Simulation summary

Ag2MnGaTe4 (Pmn2_1, No. 31); r²SCAN; crystal density: 6.30 g/cm^3; energy above the convex hull of competing phases: 107 meV atom⁻¹; crystal binding energy relative to isolated atoms: 2.84 eV/atom; Fermi-level density of states: 0.20 per eV per atom